{"formula": "bare Cu(111)", "case": "reaction HfCl4 → HfCl3* + Cl* at a full inhibitor layer of imidazole (bound by imidazole → C3H3N2* + ½ H2; 6.1 per nm²), less one molecule per cell,, 1.48 nm² cell, gas at 10 Pa", "xc": "transition-state theory on r2SCAN+rVV10", "remark": "not checked against measurements; with estimated vibrations", "log₁₀ of the Arrhenius prefactor for the surface reaction starting from the adsorbed state, in s⁻¹, at 250 °C": 13.1, "log10 k_fwd (k_fwd in s⁻¹, adsorbed reactant) at 250 °C": -0.8}